Calculated properties

When EuRh2Ge2 (I4/mmm) is calculated with HSE, the density of states within about 0.2 eV of the Fermi energy is 0.263 states/eV per atom, the spin polarisation in the vicinity of the Fermi level is 16.80 % and the highest spin magnetic moment among all atomic sites is 6.932 Bohr magnetons. We ran HSE on the (101) face of Zr3RuFe2 (P4/mmm) (6.0 Å thick film) and found that its density of states within about 0.2 eV of the Fermi energy is 0.341 states/eV per atom, its spin polarisation in the vicinity of the Fermi level is -0.95 % and its highest spin magnetic moment among all atomic sites is 2.740 Bohr magnetons. When the (110) face of La2PdGa (P4/mmm) (12.9 Å thick film) is calculated with r²SCAN, the density of states within about 0.2 eV of the Fermi energy is 0.727 states/eV per atom. We ran SCAN+rVV10 on the (110) face of RhAl4Ge (I41/amd) (8.4 Å thick film) and found that its density of states within about 0.2 eV of the Fermi energy is 0.292 states/eV per atom.